First-principles data

Calculations on Mg2AsI (R3m) (uniaxial strain ε = +3% along [11-20]) with GW (G0W0 from PBEsol) yield a calculated smallest valence-to-conduction band gap at the same k-point of 1.450 eV.